PBEsol on r²SCAN geometries run on orthorhombic RhSi (space group Pnma, No. 62), Sc_Rh, chemical potentials bounded by the elemental phases or spontaneous vacancy formation, competing compounds not considered (remark: not checked against measurements) finished: Sc impurity formation energy in the Rh-rich limit, referenced to bulk Sc = 1.25 eV, Sc impurity formation energy in the Si-rich limit, referenced to bulk Sc = -0.52 eV
PBEsol on HSE06 geometries run on nitrided SiO2 layer on the basal faces of 4H-SiC, interstitial H (charge +1; at the interface at the C face (000-1) of 4H-SiC; nearest its centre are H at 0.0 Å, N at 1.0 Å and O at 2.0 Å) in a stack (remark: atoms' shifts narrowly missed their lab check; one small model of the interface) finished: initial-state shift in the 1s binding energy of one carbon atom caused by the defect centered 3.2 Å away = 0.57 eV, mean defect-induced chemical shift of the nitrogen 1s binding energy (initial state, 2 atoms at 3.2 Å from the defect centre) = 0.55 eV
PBEsol on HSE06 geometries run on sapphire (Al2O3), Zr_Al-H_i, charge +1, spin 1/2, about C1 symmetry, nucleus: Zr with 1 H at 1.93 Å and 6 O at 1.99 to 2.14 Å, part of the defect, 1.93 Å from the atom with the most spin (remark: this charge is never the stable one; the isotropic part is numerically unsure by about 3 MHz; the isotropic part lacks core polarization) finished: ⁹¹Zr Fermi contact term A_iso = -43.9 MHz
r²SCAN+rVV10 run on α-cristobalite SiO2(101) with 4.9 single silanols per nm², reaction O-InMe2* + tBuOH → O-InMe(OtBu)* + CH4 (co-reactant's ligand exchange; following O-H* + InMe3 → O-InMe2* + CH4; the grafted In is bonded to one O and one OH of the surface), 1.63 nm² cell finished: zero-point vibrational energy (ZPVE) correction to the barrier from the adsorbed state = -0.13 eV, ZPE(TS) − ZPE(separated reactants) = -0.12 eV, ZPE(adsorbed pre-reaction complex) − ZPE(separated reactants) = 0.01 eV, zero-point vibrational energy (ZPVE) correction to the energy of reaction, from separated reactants to separated products = -0.07 eV
r²SCAN run on W at the Ir(111)/TaN(0001) coincidence interface with N-terminated WC-type TaN, 1.02 nm² of interface per solute atom, surface cell ratio 16:13, relative rotation 13.9°, residual TaN strain 2.7% / 2.7% (remark: not checked against measurements; an idealized interface, with no sites tried inside the TaN; the fracture surfaces are metastable) finished: surface segregation energy, substitutional solute in bulk Ir to the TaN fracture surface, negative if bound = 1.09 eV
rev-vdW-DF2//r²SCAN+rVV10 run on hydroxylated bixbyite Y2O3(111) surface with a bridging OH density of 3.1 nm⁻², reaction O-H* + Ti(NMe2)4 → O-Ti(NMe2)3* + HNMe2 (first ligand exchange), slab model with a 1.94 nm² lateral cell (remark: not checked against measurements) finished: reaction energy from separated reactants to separated products = -1.47 eV, product-complex energy relative to the separated reactants (products adsorbed, not yet desorbed) = -2.01 eV, E_des (product) = 0.54 eV
LAK on r²SCAN geometries run on InSb (F-43m) with Zn replacing 3.12% of the In atoms (4.5×10²⁰ cm⁻³), neutral dopants in a periodic supercell, lattice constants fixed at the undoped r2SCAN+rVV10 values, without SOC (remark: not checked against measurements) finished: EV − EF (undoped host with the same number of holes in jellium) = 0.198 eV
r²SCAN+rVV10 on rescaled r²SCAN geometries run on HfB2 (space group P6/mmm), interstitial Cl, under 1 bar each of HCl and H2, if no compound forms (remark: not checked against measurements) finished: log10 of the equilibrium concentration of dissolved Cl in atoms per host atom at 100 °C = -183.9, log10 of the equilibrium concentration of dissolved Cl in atoms per host atom at 400 °C = -104.4, log10 of the equilibrium concentration of dissolved Cl in atoms per host atom at 800 °C = -67.5
PBE0-D3(BJ) on r²SCAN+rVV10 geometries run on amorphous-phase La2Si2O7, reaction La-O + H2 → La-H + H-O of one molecule with one La-O bond, one site selected for a low-lying transition state and product, d(La–O) = 2.36 Å, ∠La–O–La = 109° and 110° involving this bond, attacked La with 7 O neighbors, leaving O with 3 La (remark: the same calculation in r2SCAN+rVV10 missed its lab check on reaction energies; a learned potential made the glass; other bonds change too; the search is unsure in glasses with a metal; the attacked bond doesn't fully break) finished: reaction energy relative to the gas-phase molecule and the pristine glass (negative = exothermic) = -0.31 eV
r²SCAN+rVV10 run on zinc blende AlN co-doped with 4.17% Be and 4.17% Ti on the cation sites, fully relaxed Al44Be2Ti2N48 supercell, one special quasi-random structure (remark: not checked against measurements) finished: energy difference from the wurtzite phase, E − E_wurtzite = 57.6 meV per formula unit
B3LYP-D4/C-PCM run on first activated complex in the rupture of the Si-N bond of the SiCN model cluster SiF3-NHSi(CH3)3 by H2O in aqueous medium, 3 further explicit waters, in pure water, associative path; at this point: Si-O forms finished: Si–N distance to the leaving group = 1.676 Å, magnitude of the imaginary frequency ν‡ = 141 cm⁻¹, length of the forming Si–O bond = 2.288 Å, entering group–reaction centre–leaving group angle = 84 degrees
HSE06 run on N_O near the a-Al2O3/a-InGaZnO4 interface, distance to interface 2 = 2.6 Å, in a-Al2O3, Al coordination number 2 (remark: one site in one model; includes a wider rearrangement of the stack; not converged with the cell's size; an unsure charge correction; its depth differs with its charge; this method missed its lab check) finished: ε(+5/+4) − E_VBM, a-InGaZnO4 = 1.05 eV, trap depth below the conduction band of amorphous InGaZnO4, +5/+4 transition = 1.57 eV, ε(+5/+4) − E_VBM, a-Al2O3 = 0.83 eV, trap depth below the conduction band of amorphous Al2O3, +5/+4 transition = 4.61 eV, ε(+4/+1) − E_VBM, a-InGaZnO4 = 1.58 eV, trap depth below the conduction band of amorphous InGaZnO4, +4/+1 transition = 1.05 eV
LAK on r²SCAN geometries run on amorphous In-Ga-Zn oxide (In:Ga:Zn = 2:1:2), In atom (bonded to 6 O at 2.06 to 2.56 Å), defect-free, quenched sample 7 (remark: such values missed their lab check, which had only other elements; a learned potential made the glass) finished: C_Q(¹¹⁵In) = 230 MHz
r²SCAN run on Mo (space group Im-3m), I migration by the interstitial mechanism, at the highest saddle for diffusion in three dimensions, I next to 8 Mo, host Mo displaced off the lattice sites (remark: rough, from a coarse k-mesh) finished: Ω_rel = 32.3 Å^3
transition-state theory on r²SCAN+rVV10 run on B-doped silica glass with B/Si = 4/15 (simulated as Si30B8O72), reaction B-O + H2 → B-H + H-O of one molecule with one B-O bond, at one 1.37 Å bond of the attacked BO3 unit, selected for low transition-state energy, the leaving O bridging 1 B and 1 Si at an angle of 124° (remark: not checked against measurements; the glass is a bond-switching model; no tunnelling or back reaction) finished: pre-exponential factor including the ZPE term at 900 °C (log10 of the value in s⁻¹) = 10.8
HISS run on a Ga dangling bond (backed by three N) near the interface of SiO2 on the polar faces of GaN, 0.7 Å into the GaN from interface 1, the Ga face, (0001), of GaN against SiO2, total charge 0, reaction: among the atoms of Ga-F + H2O, a step that breaks Ga-O, Ga-F and O-H and forms Ga-O, Ga-O and F-H (remark: one path at one site in one model; a more direct path may be much lower; an end point may not be fully relaxed; may include a change elsewhere in the stack; not checked against measurements) finished: E(TS) w.r.t. isolated passivated site (q = 0) + gas-phase H2O = 0.12 eV
r²SCAN-D4/SMD//B3LYP-D4 run on the aqueous cleavage of the Si-Br bond of Si(SiH3)3-Br (a cluster model of silicon after a halogen's etch) by HF2⁻, no further explicit waters, etchant at 1 mol/L, associative path (remark: this method missed its lab check; the change with temperature is unreliable; rough, as its top isn't a saddle; with so few waters the barrier may be far off) finished: log10(k_Eyring/s⁻¹) per bond at 80 °C with 1 mol/L etchant = 8.6
r²SCAN + transition-state theory with a kT/h prefactor run on Ge dangling bond with three Ge back-bonds in the near-interface region of Ge(001) covered by Al2O3, 0.6 Å into the Ge from interface 2, the lower (001) face of Ge against Al2O3, total charge 0, reaction: among the atoms of Ge• + HCl, a step that breaks O-Al, Al-Cl, O-H and Al-Cl and forms Ge-Cl, Ge-H and Al-O (remark: one path at one site in one model; a more direct path may be much lower; more than one step, with one saddle converged; not checked against measurements) finished: log10 of the ZPE-corrected forward rate constant in s⁻¹ at 125 °C = -20.3, log10 of the ZPE-corrected forward rate constant in s⁻¹ at 400 °C = -6.5, log10(k_rev/s⁻¹) with zero-point energy correction at 125 °C = 4.0, log10(k_rev/s⁻¹) with zero-point energy correction at 400 °C = 7.9
rev-vdW-DF2 run on atomic Si adsorbed on Si-terminated IrSi(011) (axes b < a < c) precovered with 7.6 Si per nm², 1.57 nm² cell finished: total net Bader charge summed over the adsorbate atoms = 0.22 e, ΔΦ (after minus before adsorption) = 0.10 eV, maximum harmonic vibrational wavenumber of the adsorbate = 301 cm⁻¹
LC-ωPBE-D3(BJ)/SMD//B3LYP-D4 run on NH2O⁻-mediated Ge–Si bond scission in the SiGe model cluster Ge(SiH3)3-SiH3 in water, 3 additional explicit water molecules, 1 M etchant, direct pathway without adduct formation (remark: this method missed its lab check; no saddle was found, so a constrained structure stands in for it) finished: G_rel of the first TS (Ge-O forming, Ge-Si breaking) at 25 °C, referenced to the free reactants = 161.4 kJ/mol
HSE06 run on monoclinic HfO2 (space group P2_1/c, No. 14), Ag_Hf, charge -2, spin 1/2, about C1 symmetry, nucleus: Hf with 7 O at 1.99 to 2.27 Å, 3.7 Å from the atom with the most spin finished: spin density integrated over the atom's Voronoi cell = 0.004 electrons, spin-up minus spin-down p occupation in the atom's PAW sphere = 0.001 electrons, d-orbital spin population in the atom's PAW sphere = 0.003 electrons
HSE06 ΔSCF run on SiO2 on Si0.75Ge0.25(001) strained to Si, Si atom (bonded to 4 Si at 2.34 to 2.62 Å; 2.1 Å from the defect's centre; 3.4 Å into the Si0.75Ge0.25 from the interface) at a Ge vacancy (charge -1; spin moment 1 μB; 2.1 Å into the Si0.75Ge0.25 from the interface) in a stack (remark: atoms' shifts narrowly missed their lab check; one small model of the interface; the alloy is an ordered stand-in; the mean of any spin-split line; the frozen core made Si's shifts 12% too large in test molecules) finished: Si 2p core-level shift relative to the same atom in the defect-free structure = -0.91 eV
harmonic transition-state theory on optB88-vdW//rev-vdW-DF2 run on reaction AlCl3* → AlCl2* + Cl* on Al/Sc-terminated Al3Sc(111) precovered with 2.5 (MeCp) per nm², slab area 2.03 × 10⁻¹⁴ cm² per cell (remark: the same calculation in rev-vdW-DF2 missed its lab check on clean surfaces' barriers; the surface itself rearranges; the layer rearranges into a higher form than its reference, and a lower one may exist; an adsorbed state may be short-lived; it may split as it lands; the saddle has no imaginary mode on a rigid slab; may include a further rebuilding of the surface; may be too fast, as any rise to the separated fragments isn't counted) finished: log₁₀ of the forward rate constant kf (s⁻¹) at 200 °C = 12.1, log₁₀ of the forward rate constant kf (s⁻¹) at 300 °C = 12.1, log₁₀ of the forward rate constant kf (s⁻¹) at 400 °C = 12.1
r²SCAN+rVV10 run on monolayer Ga2S3 in the α-In2Se3 structure, at +2% biaxial strain, in a form with both metals fourfold, on the polar form's lattice (remark: not checked against measurements) finished: ΔE_tot w.r.t. the polar polymorph = 52.59 meV per 5-atom cell
HSE06 run on Ga_Si near the a-SiO2/a-InGaZnO4 interface, 1.9 Å into the amorphous SiO2 from interface 1, at a site bonded to 4 O, Fermi level at the VBM of amorphous InGaZnO4, against α-Ga and Si (remark: one site in one model; a hybrid's energy for a metal is a doubtful reference; not checked against measurements) finished: E_f (q = 0) = 5.60 eV, E_f (q = -1) = 7.17 eV
ωB97M-V//ωB97X-D3(BJ) run on vapor-phase ligand metathesis of WH(O)F3 with BH3 giving WH2(O)F2 and BH2F (remark: not checked against measurements) finished: ΔH_rxn at 298 K = -35.4 kJ/mol, Gibbs free energy change for the reaction at 100 °C and 1 bar = -42.2 kJ/mol, Gibbs free energy change for the reaction at 200 °C and 1 bar = -43.8 kJ/mol, Gibbs free energy change for the reaction at 300 °C and 1 bar = -45.2 kJ/mol, Gibbs free energy change for the reaction at 400 °C and 1 bar = -46.6 kJ/mol
harmonic transition-state theory on r²SCAN+rVV10//rev-vdW-DF2 run on reaction Cu(hfac)(cod)* → Cu(hfac)* + cod* on Al-terminated θ-CuAl2(001) precovered with 1.6 hfac per nm², 1.83 nm² cell, cod: 1,5-cyclooctadiene, hfac: hexafluoroacetylacetonate (remark: the same calculation in rev-vdW-DF2 missed its lab check on clean surfaces' barriers; the surface itself rearranges; the layer rearranges into a higher form than its reference, and a lower one may exist; an adsorbed state may be short-lived; it may split as it lands; the barrier may be far too high, as the path may not begin at the reactant's lowest pose; may be too fast, as any rise to the separated fragments isn't counted; further bonds break past the saddle) finished: log₁₀ of the forward rate constant kf (s⁻¹) at 200 °C = -4.3, log₁₀ of the forward rate constant kf (s⁻¹) at 300 °C = -1.1, log₁₀ of the forward rate constant kf (s⁻¹) at 400 °C = 1.1
harmonic transition-state theory on RPBE//rev-vdW-DF2 run on the reaction Ir(C2H4)2(acac)* → Ir(C2H4)(acac)* + C2H4* on Ir(211) precovered with 7.7 O per nm², 1.82 nm² cell, acac: acetylacetonate (remark: DFT didn't follow the whole path; may be too fast, as any rise to the separated fragments isn't counted; the reactant is unbound in this method, so this means little) finished: log₁₀ of the forward rate constant kf (s⁻¹) at 200 °C = 1.0, log₁₀ of the forward rate constant kf (s⁻¹) at 300 °C = 3.0, log₁₀ of the forward rate constant kf (s⁻¹) at 400 °C = 4.5
ωB97M-V//ωB97X-D3(BJ) run on gaseous Co(MeCp)(C4H6), name: (butadiene)(methylcyclopentadienyl)cobalt finished: Co 3d weight in the hole orbital created by vertical ionization = 84 %, C 2p weight in the hole orbital created by vertical ionization = 12 %, root-mean-square radius of the orbital emptied on vertical ionisation = 1.1 Å
HSE06-D3(BJ)//r²SCAN+rVV10 run on clean p(2×2)-reconstructed Ge(100) surface with buckled dimers, etch step (*Ge)2(*GeI)GeI → the surface without it + GeI2(g) (GeI2 leaving, with its neighbour's I; once the site has reacted with 1 I2), periodic surface cell, 1.28 nm² in area (remark: r2SCAN+rVV10 missed its lab check on barriers; a structure isn't fully relaxed; for the first to leave a perfect terrace; the products lie above the transition state; the saddle covers only part of the step) finished: activation energy Ea = 1.70 eV
r²SCAN+rVV10 on rescaled r²SCAN geometries run on trigonal Ta2N (space group P-31m, No. 162), bromine trapped by the tantalum vacancy, vacancy creation plus Br insertion beside 7 Ta and 4 N, HBr dissociating to supply Br and give off H2, removed Ta at the pure element's chemical potential (remark: not checked against measurements) finished: energy of solution ΔE_sol (ZPE not included) = 4.66 eV, energy of solution corrected for zero-point vibrations using r2SCAN frequencies = 4.67 eV
binary-encounter-Bethe (BEB) theory on G0W0 levels//ωB97X-D3(BJ) run on gaseous ScFCl2, name: dichlorofluoroscandium (remark: not checked against measurements) finished: total electron ionization cross section at 100 eV = 10.9 Å², total electron ionization cross section at 200 eV = 8.81 Å², total electron ionization cross section at 500 eV = 5.25 Å², total electron ionization cross section at 1000 eV = 3.20 Å²